Simulation summary

Crystal  Space group  System  Functional  Remark  Result
hydroxylated β-Ga2O3(010) at a terminal OH coverage of 5.8 nm⁻² and a bridging OH coverage of 5.8 nm⁻²  -  N atom (in C4H13N2OSn; bonded to 2 C and Sn, and to Ga of the surface) of the adsorbed product of the step O-Sn(NMe2)3* + H2O → O-Sn(NMe2)2(OH)* + HNMe2 (earlier: Sn(NMe2)4 binds at O-H and loses NMe2 as HNMe2), coverage 0.73 × 10¹⁴ cm⁻²  PBEsol ΔSCF on r2SCAN+rVV10 geometries  not checked against measurements; the product may have lower forms  ΔE_B(N 1s) vs. gas-phase Sn[N(CH3)2]4 (N bonded to 2 C and Sn) 0.36 eV
monoclinic HfO2(-111) hydroxylated to 2.3 bridged and 2.3 terminal OH groups/nm²  -  N atom (in C12H29N3Ta; bonded to 2 C and Ta) of the adsorbed product of the step O-H* + Ta(NtBu)(NEt2)3 → O-Ta(NtBu)(NEt2)2* + HNEt2, coverage 0.76 × 10¹⁴ cm⁻²  r2SCAN ΔSCF on r2SCAN+rVV10 geometries  not checked against measurements; the product may have lower forms  core-level N 1s binding-energy shift relative to N bonded to 2 C and Ta in gaseous Ta(NtBu)(NEt2)3 0.18 eV; initial-state part of the N 1s shift (relative to N bonded to 2 C and Ta in gaseous Ta(NtBu)(NEt2)3) 1.14 eV; final-state (screening) part of the N 1s shift (relative to N bonded to 2 C and Ta in gaseous Ta(NtBu)(NEt2)3) -0.96 eV
amorphous SiO2 with 4.1 F per nm²  -  N atom (in C8H24MoN4; bonded to 2 C and Mo, and to Si of the surface) of reacted Mo(NMe2)4 (inserted into a surface Si-O bond), coverage 0.69 per nm²  HSE06 ΔSCF on r2SCAN+rVV10 geometries  not checked against measurements; one small patch, and a learned potential made the glass; the surface is metastable, as it has a lower form; other products may be lower  ΔE_B(N 1s) vs. N bonded to 2 C and Mo in gas-phase Mo(NMe2)4 2.05 eV
h-BN  P63/mmc  Al on B's site next to Si on B's site, at the measured lattice, charge -1, atom: N with 1 B at 1.40 Å, 1 Si at 1.72 Å and 1 Al at 1.74 Å, 1.7 Å from the defect  r2SCAN ΔSCF  such values missed their lab check  change in nitrogen 1s binding energy from its perfect-crystal value -2.66 eV; N 1s initial-state CLS vs. defect-free bulk -2.44 eV; final-state term of the N 1s CLS (referenced to the defect-free bulk) -0.22 eV